First-principles data

GaTl2Ni2 [P-3m1]
functional: r2SCAN
net magnetic moment: 0.00 μB per atom

Zn2GeSe4 [I-4]
functional: r2SCAN+rVV10
net magnetic moment: 0.00 μB per atom

ScPt6Zn [P4/mmm]
functional: r2SCAN
net magnetic moment: 0.00 μB per atom

Sn5BiSe6 [P21/m]
functional: rev-vdW-DF2
net magnetic moment: 0.00 μB per atom

ordered Ti3In0.5Ga0.5 [P-6m2]
functional: r2SCAN
net magnetic moment: 0.00 μB per atom

Ca3Ge4 [Immm]
functional: r2SCAN
net magnetic moment: 0.00 μB per atom

TaCu2LiTe4 [P-42m]
functional: r2SCAN+rVV10
net magnetic moment: 0.00 μB per atom

Ti3MgN4 [Pm-3m]
functional: r2SCAN
net magnetic moment: 0.00 μB per atom

Zr12Au4C9Sb6 [P-31m]
functional: r2SCAN
net magnetic moment: 0.00 μB per atom

GaAl2BO6 [Pnma]
functional: HSE06
net magnetic moment: 0.00 μB per atom

BiKTe2 [Fd-3m]
functional: r2SCAN
net magnetic moment: 0.00 μB per atom

Mo6NdAs2Te6 [R-3]
functional: r2SCAN
remark: 4f moments left out
net magnetic moment: 0.00 μB per atom

copper aluminum oxide [I-4m2]
functional: r2SCAN
net magnetic moment: 0.00 μB per atom

ordered In0.25Ga0.75N [Cm]
functional: HSE06
net magnetic moment: 0.00 μB per atom

Ta16PtZn7O48 [C2/m]
functional: r2SCANh
net magnetic moment: 0.00 μB per atom

Ba2Ca2Ni13 [R-3m]
functional: r2SCAN
remark: the magnetic order is undecided
net magnetic moment: 0.37 μB per atom